Computed values

Task: estimate the DFT-HSE06 result for a thin film exposing the (001) face of Lu2 O5 Zr1 (≈11-Å-thick layer with the outermost Lu substituted by Y, indices in the ordered crystal's lattice basis).
Answer: calculated E_g (direct) 4.481 eV

Task: estimate the DFT-HSE06 result for a (010) slab of monoclinic Al3 As1 B2 P4 (Cm, No. 8) (d_slab = 7.1 Å).
Answer: calculated E_g (direct) 1.718 eV

Q: What does DFT-HSE06 give for a (11-20) slab of rhombohedral Pb3 S3 Se1 Sn1 (R3m, No. 160) (d_slab = 10.4 Å) (remark: doubtful: the cell's symmetry or starting geometry may have kept it from a lower structure)?
A: The calculated E_g (direct) is 1.322 eV.

Q: What does DFT-PBEsol give for a (010) slab of monoclinic ordered Cd0.8Hg0.2S0.6Te0.4 (Cm, No. 8) (d_slab = 6.5 Å)?
A: The calculated E_g (direct) is 1.465 eV.